orthorhombic Sr5Pt2Ag2 in Cmce; r2SCAN; field gradient Vzz (Pt): -16.2 ×10²¹ V/m²; field gradient's asymmetry (Pt): 0.14
tetragonal Y2Pt3AgGe4 in P-4m2; r2SCAN; field gradient Vzz (Ag): -0.09 ×10²¹ V/m²
CuMnIrO6 in P-1; r²SCAN+U; field gradient Vzz (Ir): 9.61 ×10²¹ V/m²; field gradient's asymmetry (Ir): 0.53
Y3Rh in Cmcm; r2SCAN; field gradient Vzz (Rh): 9.04 ×10²¹ V/m²; field gradient's asymmetry (Rh): 0.25
tetragonal LaNiAuSn2 in P4/nmm; r2SCAN; field gradient Vzz (Au): -14.1 ×10²¹ V/m²; field gradient's asymmetry (Au): 0.00; quadrupole coupling size (Au): 186 MHz; highest NQR line (Au): 93.0 MHz
Ca2IrCu3Sn4 in P-4m2; r2SCAN; field gradient Vzz (Ir): -6.30 ×10²¹ V/m²; field gradient's asymmetry (Ir): 0.00
orthorhombic LaYRhPt in Amm2; r2SCAN; field gradient Vzz (Pt): 22.4 ×10²¹ V/m²; field gradient's asymmetry (Pt): 0.55
cubic Fr2AlF6 in Fm-3m; r2SCAN; field gradient Vzz (Fr): -3.96 ×10²¹ V/m²; field gradient's asymmetry (Fr): 0.00; field gradient Vzz (Al): 0.00 ×10²¹ V/m²; field gradient Vzz (F): -7.48 ×10²¹ V/m²; field gradient's asymmetry (F): 0.73
triclinic Ag8Au2Zn3 in P-1; r2SCAN; field gradient Vzz (Au): 8.18 ×10²¹ V/m²; field gradient's asymmetry (Au): 0.67; quadrupole coupling size (Au): 108 MHz; highest NQR line (Au): 58.0 MHz
orthorhombic Zr2AuZn3 in Fmmm; r2SCAN; field gradient Vzz (Au): 28.7 ×10²¹ V/m²; field gradient's asymmetry (Au): 0.07; quadrupole coupling size (Au): 379 MHz; highest NQR line (Au): 190 MHz
monoclinic Ag2HgSnSe2S2 in C2; r²SCAN+rVV10; field gradient Vzz (Hg): 14.1 ×10²¹ V/m²; field gradient's asymmetry (Hg): 0.68; quadrupole coupling size (Hg): 132 MHz; highest NQR line (Hg): 70.8 MHz
triclinic Hg(CF3SO3)2·2H2O in P-1; r²SCAN+rVV10; field gradient Vzz (Hg): -39.6 ×10²¹ V/m²; field gradient's asymmetry (Hg): 0.15; quadrupole coupling size (Hg): 371 MHz; highest NQR line (Hg): 186 MHz
Pt3AuBe2 in P4/mmm; r2SCAN; field gradient Vzz (Au): 3.55 ×10²¹ V/m²; field gradient's asymmetry (Au): 0.00; quadrupole coupling size (Au): 46.9 MHz; highest NQR line (Au): 23.4 MHz
tetragonal Ti2Pt2Au in P4/mbm; r2SCAN; field gradient Vzz (Pt): 12.5 ×10²¹ V/m²; field gradient's asymmetry (Pt): 0.34
triclinic Rh2IrPt6 in P-1; r2SCAN; field gradient Vzz (Ir): 0.81 ×10²¹ V/m²; field gradient's asymmetry (Ir): 0.54; quadrupole coupling size (Ir): 15.9 MHz; highest NQR line (Ir): 8.35 MHz
monoclinic Mg8Ir2Ga in C2/m; r2SCAN; field gradient Vzz (Ir): -7.12 ×10²¹ V/m²; field gradient's asymmetry (Ir): 0.08; quadrupole coupling size (Ir): 140 MHz; highest NQR line (Ir): 70.3 MHz